Simulation summary

Task: estimate the PBE result for GaAlInScO6 (R3, no. 146).
Answer: atomic volume 10.8 Å^3/atom

Task: estimate the PBEsol+D3 result for In4TeSSe2 (Cm, no. 8) (remark: doubtful: it includes the strain energy of another functional's geometry).
Answer: formation energy per atom -0.45 eV/atom

Task: estimate the PBEsol result for a sheet of Hf2Zr3S10.
Answer: E_vac − E_VBM 6.45 eV

Q: What does vdW-DF2 give for Zn on the Al site (next to 6 Al and 8 Ru) in intermetallic Ru2Cu3Al5 (P4/mmm, no. 123) (1/20 substitution) (remark: doubtful: it includes the strain energy of another functional's geometry)?
A: The substitution energy E_sub is 1.32 eV.

Task: estimate the r²SCAN result for thallium silver aluminum fluoride (TlAgAl2F8) (I4/mmm, no. 139).
Answer: atomic volume 13.3 Å^3/atom

Task: estimate the PBEsol result for iron vanadium nitride (Fe2VN3) (P3m1, no. 156).
Answer: D(E) averaged from about 0.2 eV below to about 0.2 eV above EF 0.726 states/eV per atom, spin polarization near EF 20.75 % and largest single-site spin moment (m_max) 0.324 μB

Task: estimate the MACE-MPA-0+D3(BJ) (machine-learned potential) result for magnesium zinc oxide (MgZnO2) (P4/mmm, no. 123).
Answer: atomic volume 9.7 Å^3/atom

Q: What does PBEsol give for the (11-20) facet of indium aluminum antimonide (InAlSb2) (R3m, no. 160) (film thickness 9.0 Å)?
A: The avg. NN distance rNN is 2.704 angstrom, the extent of the slab's atomic coordinates along the surface normal is 7.644 angstrom and the min. internuclear distance is 2.660 angstrom.

Task: estimate the PBEsol result for the (100) facet of magnesium zinc sulfide (MgZn3S4) (Pmn2_1, no. 31) (film thickness 7.7 Å).
Answer: CBM depth below vacuum 3.39 eV

Task: estimate the HSE06 result for the (11-20) facet of wurtzite aluminum arsenide (film thickness 8.1 Å).
Answer: calculated band gap Eg 2.42 eV
In the lab, bulk AlAs (zinc blende, F-43m) shows a band gap of 2.15 eV (300 K, indirect).

Task: estimate the SevenNet-l3i5 (machine-learned potential) result for the (100) facet of barium metatantalate (Pbam, no. 55) (film thickness 6.1 Å).
Answer: E_surf 0.78 J/m^2

Q: What does PW91 give for the (010) surface of CaAg (Cmcm) (22.8 Å film) (remark: doubtful)?
A: The D(E) averaged from about 0.2 eV below to about 0.2 eV above EF is 0.689 states/eV per atom.

Task: estimate the PBEsol result for a (110) film of MoNi (about 11 Å thick ({100} on the underlying cubic axes), with Co for the outermost Ni).
Answer: avg. NN distance rNN 2.512 angstrom, out-of-plane distance between the outermost atoms 9.146 angstrom and nearest-neighbour distance from a substitution site to the rest of the slab 2.446 angstrom

Q: What does PBE give for Y substituting for Zr in monoclinic ZrO2 (P21/c) (1 in 8)?
A: The a is 5.276 angstrom, the b-axis length is 5.263 angstrom, the unit-cell edge length c is 5.396 angstrom, the average bond length at the dopant site (7 nearest neighbors) is 2.290 angstrom and the relative variation of the volume per atom is 2.207 %.

Q: What does r2SCAN+rVV10 give for a two-dimensional (2D) nanosheet of bulk Janus 3R-MoSSe (2L)?
A: The energy of cleavage is 0.42 J/m^2.

Q: What does RPBE give for the (11-20) surface of Al2PAs (R3m) (3.9 Å film) (remark: doubtful: it includes the strain energy of another functional's geometry)?
A: The E_surf is 0.52 J/m^2.